At the CHGNet 0.3.0 (machine-learned potential) level, Fe2PtNi (Pmm2) (-1.5% biaxial strain in the (010) plane) shows an E(ε) − E(0) of 2.038 meV per atom and a mean biaxial stress (tension positive) of -1.909 GPa.
According to PET-MAD-S 1.6 (machine-learned potential), MoW4N5 (P-6m2, No. 187) (-1.6% biaxial strain parallel to (0001)) has an E(ε) − E(0) of 9.782 meV per atom and a mean biaxial stress (tension positive) of -10.28 GPa.
At the Tersoff (force field) level, hexagonal-diamond Ge (P63/mmc) (-0.75% biaxial strain in the (0001) plane) shows an E(ε) − E(0) of 1.477 meV per atom and a mean biaxial stress (tension positive) of -1.415 GPa.
According to LAK, a two-dimensional crystal of WTe2 (tungsten ditelluride) (biaxially strained in plane by +1.6%) has an E(ε) − E(0) of 6.109 meV per atom and a mean normal membrane stress (tension positive) of 1.610 N/m.
According to DFT-PBEsol, GaInCu2O4 (P-3m1, No. 164) (+2.4% [1-100] uniaxial strain) has an E(ε) − E(0) of 2.719 meV per atom and a uniaxial stress σ (positive in tension) of 3.115 GPa.
According to GFN1-xTB (tight binding), In6P5As (Cm, No. 8) (ε = +2% along [001], all other strain components zero) has an E(ε) − E(0) of 3.295 meV per atom and a uniaxial stress σ (positive in tension) of 1.961 GPa.
At the SevenNet-l3i5 (machine-learned potential) level, Ta3Hf2C5 (R-3m, No. 166) (+1% biaxial strain parallel to (0001)) shows an E(ε) − E(0) of 3.616 meV per atom and a mean biaxial stress (tension positive) of 4.885 GPa.
According to DFT-PBE, InPS4 (I-4, No. 82) (+1% biaxial strain parallel to (001)) has an E(ε) − E(0) of 0.202 meV per atom and a mean biaxial stress (tension positive) of 0.167 GPa.
According to MACE-MPA-0+D3(BJ) (machine-learned potential), Sb2S3 (antimony trisulfide) (C2/m, No. 12) (-3% biaxial strain parallel to (001)) has an E(ε) − E(0) of 8.951 meV per atom and a mean biaxial stress (tension positive) of -2.058 GPa.
According to PET-OMat-S (machine-learned potential), Ta2Se8I (I422, No. 97) (+0.8% biaxial strain parallel to (001)) has an E(ε) − E(0) of 0.354 meV per atom and a mean biaxial stress (tension positive) of 0.244 GPa.
At the DFT-PBE level, Ti3NbO8 (P2/m) (+1.5% biaxial strain in the (100) plane) shows an E(ε) − E(0) of 3.924 meV per atom and a mean biaxial stress (tension positive) of 3.872 GPa.
According to PET-OMAD-S (machine-learned potential), PbFCl-type BaFCl (-0.5% [110] uniaxial strain) has an E(ε) − E(0) of 0.099 meV per atom and a uniaxial stress σ (positive in tension) of -0.267 GPa.